Zr6NbN7 [R-3m], -0.5% biaxial strain in the (0001) plane; BLYP; D(E) averaged from about 0.4 eV below to about 0.4 eV above EF: 0.340 states/eV per atom
La5Pb3 [P63/mcm], -1.2% biaxial strain in the (0001) plane; r²SCAN; D(E) averaged from about 0.4 eV below to about 0.4 eV above EF: 0.826 states/eV per atom; strain energy Es: 3.476 meV/atom; mean in-plane stress σ∥ (positive = tensile): -1.309 GPa
RuCo2Ni2Si10 [R3m]; LDA; D(E) averaged from about 0.4 eV below to about 0.4 eV above EF: 0.289 states/eV per atom
PbSi₅C₂Ge₄ [Cm, monoclinic]; rSCAN; D(E) averaged from about 0.4 eV below to about 0.4 eV above EF: 0.049 states/eV per atom
Mo₂RuCuAl₈ [Pmm2, orthorhombic], +2% biaxial (001) strain at constant perpendicular cell length; r²SCAN; D(E) averaged from about 0.4 eV below to about 0.4 eV above EF: 0.451 states/eV per atom; strain energy Es: 13.94 meV/atom; mean in-plane stress σ∥ (positive = tensile): 6.019 GPa
Ru₄IrCu₃Al₆ [Amm2, orthorhombic], (001)-plane biaxial strain: +1.5%; GGA-PBEsol; D(E) averaged from about 0.4 eV below to about 0.4 eV above EF: 0.517 states/eV per atom; strain energy Es: 6.527 meV/atom; mean in-plane stress σ∥ (positive = tensile): 5.174 GPa
α-Nb₂C [Pnma, orthorhombic], uniaxial strain ∥ [010]: -1.6%; TPSS; D(E) averaged from about 0.4 eV below to about 0.4 eV above EF: 0.395 states/eV per atom
HfZr₄NbN₆ [Cm, monoclinic]; optB86b-vdW; D(E) averaged from about 0.4 eV below to about 0.4 eV above EF: 0.354 states/eV per atom
MnS2 [Pa-3], no spin; r²SCAN (remark: doubtful); D(E) averaged from about 0.4 eV below to about 0.4 eV above EF: 1.280 states/eV per atom
Hf₃TaSe₇Te [P3m1, trigonal]; GGA-PBEsol; D(E) averaged from about 0.4 eV below to about 0.4 eV above EF: 0.289 states/eV per atom
PdNi₇Ge₄Si₄ [Pm, monoclinic], +2.25% biaxial (001) strain at constant perpendicular cell length; GGA-PBE; D(E) averaged from about 0.4 eV below to about 0.4 eV above EF: 0.347 states/eV per atom; strain energy Es: 12.31 meV/atom; mean in-plane stress σ∥ (positive = tensile): 6.130 GPa
HfZr₂Ta₃N₆ [Pmm2, orthorhombic]; r²SCAN; D(E) averaged from about 0.4 eV below to about 0.4 eV above EF: 0.344 states/eV per atom
Li₈VO₆ [R-3, rhombohedral], (0001)-plane biaxial strain: +0.75%; PW91 (remark: doubtful: the average over energy may be far from the value at the Fermi level itself, and can even change the other way); D(E) averaged from about 0.4 eV below to about 0.4 eV above EF: 0.241 states/eV per atom
NbMo₃S₄Se₄ [P3m1, trigonal], (0001)-plane biaxial strain: +4.5%; r2SCAN+rVV10; D(E) averaged from about 0.4 eV below to about 0.4 eV above EF: 0.233 states/eV per atom
Zr₃Cu₂Zn [Fd-3m, cubic], at a pressure of 6 GPa; GGA-PBE; D(E) averaged from about 0.4 eV below to about 0.4 eV above EF: 0.957 states/eV per atom
Co2SiO4 [Fd-3m], +1% biaxial strain in the (001) plane, other dimensions held; GGA-PBE; D(E) averaged from about 0.4 eV below to about 0.4 eV above EF: 0.608 states/eV per atom; degree of spin polarisation around EF: -98.34 %; maximum local spin moment: 2.596 Bohr magnetons; strain energy Es: 2.421 meV/atom; mean in-plane stress σ∥ (positive = tensile): 4.250 GPa; vs experimental value: unstrained Co2SiO4 (Pnma): ordered moment 3.87 μB (single crystal, for Co, Co1 site (4a), neutron diffraction)
TaCo₃ [R-3m, rhombohedral], (0001)-plane biaxial strain: +2.4%; r²SCAN; D(E) averaged from about 0.4 eV below to about 0.4 eV above EF: 0.928 states/eV per atom
Mn₄Hg₃Pd [Im-3m, cubic]; r²SCAN (remark: doubtful: the average over energy may be far from the value at the Fermi level itself, and can even change the other way); D(E) averaged from about 0.4 eV below to about 0.4 eV above EF: 0.507 states/eV per atom
AuNiSn₂ [P3m1, trigonal]; GGA-PBE; D(E) averaged from about 0.4 eV below to about 0.4 eV above EF: 0.442 states/eV per atom
ordered Ta₁.₅Nb₁.₅CS₂ [P-3m1, trigonal]; r²SCAN; D(E) averaged from about 0.4 eV below to about 0.4 eV above EF: 0.651 states/eV per atom
MoSe₂ [Pa-3, cubic]; GGA-PBEsol; D(E) averaged from about 0.4 eV below to about 0.4 eV above EF: 0.616 states/eV per atom; degree of spin polarisation around EF: -14.60 %
Cu2SnO4 [Fd-3m]; rVV10; D(E) averaged from about 0.4 eV below to about 0.4 eV above EF: 0.570 states/eV per atom; degree of spin polarisation around EF: -74.59 %; maximum local spin moment: 0.622 Bohr magnetons
MoReS₂Te₂ [P3m1, trigonal], (0001)-plane biaxial strain: +1.5%; GGA-PBE; D(E) averaged from about 0.4 eV below to about 0.4 eV above EF: 0.489 states/eV per atom
cubic antiperovskite Mn₃ZnC, AFM stacking of FM (111) layers; PW91; D(E) averaged from about 0.4 eV below to about 0.4 eV above EF: 0.914 states/eV per atom; maximum local spin moment: 1.867 Bohr magnetons; vs experimental value: Mn3ZnC (cubic, Pm-3m): ordered moment 1.6 μB (for Mn, ferromagnetic cubic phase, between 233 K and 380 K)
TaTiN₂ [P-6, hexagonal]; LDA (VWN); D(E) averaged from about 0.4 eV below to about 0.4 eV above EF: 0.357 states/eV per atom
NbWSn₂Te₈ [P3m1, trigonal], at a pressure of 6 GPa; rev-vdW-DF2; D(E) averaged from about 0.4 eV below to about 0.4 eV above EF: 0.546 states/eV per atom
TaWN₂ [Cm, monoclinic], (001)-plane biaxial strain: +1.6%; GGA-PBEsol; D(E) averaged from about 0.4 eV below to about 0.4 eV above EF: 0.430 states/eV per atom; strain energy Es: 8.989 meV/atom; mean in-plane stress σ∥ (positive = tensile): 7.705 GPa
Si2CGe [Pm], -0.75% biaxial strain in the (001) plane; GGA-PBE; D(E) averaged from about 0.4 eV below to about 0.4 eV above EF: 0.117 states/eV per atom; strain energy Es: 1.548 meV/atom; mean in-plane stress σ∥ (positive = tensile): -2.107 GPa
orthorhombic PdSe₂; optB88-vdW; D(E) averaged from about 0.4 eV below to about 0.4 eV above EF: 0.590 states/eV per atom
NbRuN₂ [P-6, hexagonal], at a pressure of 3 GPa; GGA-PBEsol; D(E) averaged from about 0.4 eV below to about 0.4 eV above EF: 0.622 states/eV per atom
HgSi₄ [Fmmm, orthorhombic]; GGA-PBEsol; D(E) averaged from about 0.4 eV below to about 0.4 eV above EF: 0.335 states/eV per atom; frequency of the highest optical mode at Γ in the computed cell: 433.9 1/cm
Fe₃Co₂Ni₇ [Pmmm, orthorhombic], (001)-plane biaxial strain: -1%; GGA-PBE; D(E) averaged from about 0.4 eV below to about 0.4 eV above EF: 0.820 states/eV per atom; degree of spin polarisation around EF: -55.21 %; maximum local spin moment: 2.789 Bohr magnetons; strain energy Es: 1.796 meV/atom; mean in-plane stress σ∥ (positive = tensile): -2.522 GPa